r2SCAN predicts that hexagonal Mg$_{4}$Pd$_{2}$GeSi (P$\bar{6}$m2) has a spectral position of the reflectivity minimum of 420 nm and a dip reflectance of 47 %.
r2SCAN gives orthorhombic Ba$_{2}$Pt$_{2}$Au (Immm) an average Bader volume per Ba atom of 25.5 Å³, an average Bader volume per Pt atom of 26.4 Å³ and an average Bader volume per Au atom of 27.0 Å³.
r²SCAN+U gives cubic Gd$_{2}$V$_{2}$O$_{7}$ (Fd$\bar{3}$m) a compression modulus of 204 GPa.
r2SCAN predicts that rhombohedral BiZn$_{2}$ScO$_{6}$ (R3) has a Bi 6s PDOS per atom integrated over occupied states of 1.0, a VBM-referenced center of mass of the occupied Bi 6s partial DOS of -8.88 eV, a Bi 6p PDOS per atom integrated over occupied states of 1.1, a VBM-referenced center of mass of the occupied Bi 6p partial DOS of -4.23 eV, a Zn 3d PDOS per atom integrated over occupied states of 9.9 and a VBM-referenced center of mass of the occupied Zn 3d partial DOS of -4.19 eV.
r2SCAN predicts that orthorhombic Mg$_{5}$Rh$_{6}$Zn (Immm) has an Im ε$_{inter}$ at ħω = 0.5 eV of 49, an Im ε$_{inter}$ at ħω = 0.75 eV of 23, an Im ε$_{inter}$ at ħω = 1 eV of 14, an Im ε$_{inter}$ at ħω = 1.25 eV of 11, an Im ε$_{inter}$ at ħω = 1.5 eV of 9.2 and an Im ε$_{inter}$ at ħω = 2 eV of 9.6.
r2SCAN gives tetragonal AcRuSiH (P4/nmm) a volume-normalized absorption cross section of a small nanosphere in water (400–700 nm) of 17 μm²/μm³ and a volume-normalized absorption cross section of a small nanosphere in water (700–1350 nm) of 7.9 μm²/μm³.
r2SCAN gives monoclinic La$_{5}$Rh$_{2}$Ge$_{5}$ (C2/m) an ω$_{p}$ of 2.29 eV, a root-mean-square Fermi velocity of 3.30 ×10⁵ m/s, a ρλ of 33.5 ×10⁻¹⁶ Ω m², a smallest principal plasma frequency of 1.65 eV, an ω$_{p}$,max of 2.88 eV and a resistivity scaling figure of merit ρλ for the best axis of 22.5 ×10⁻¹⁶ Ω m².
r2SCAN predicts that B82-Zr2Al (P63/mmc) has a compression modulus of 108 GPa.
r2SCAN gives monoclinic Zr$_{3}$Cu$_{2}$Al$_{4}$ (C2/m) a real part of the relative permittivity at 633 nm of 3.2 and an imaginary part of the dielectric constant at a wavelength of 633 nm of 17.
r2SCAN gives the 119Sn Mössbauer spectrum of Sr2LaPt4Sn3 (P-4m2) a mean IS (vs. CaSnO$_{3}$ or SnO$_{2}$) of 1.68 mm/s.
r2SCAN gives triclinic WSb$_{2}$O$_{6}$ (P$\bar{1}$) a G-modulus of 35.5 GPa, an elastic modulus of 87.4 GPa, a Poisson's ratio ν of 0.23, a theoretical density of 6.77 g/cm^3, an incompressibility K of 53.7 GPa and an elastic anisotropy (universal index) of 0.55. Experimentally, WSb2O6 (tungstibite, P21212) has a density of 6.9 g/cm³ (single crystal).
r²SCAN+U gives rhombohedral K$_{2}$Mn(OH)$_{6}$ (R$\bar{3}$) an electron eff. mass (ab plane) of 3.9 m0 and an electron m* (∥ c) of 5.2 m0.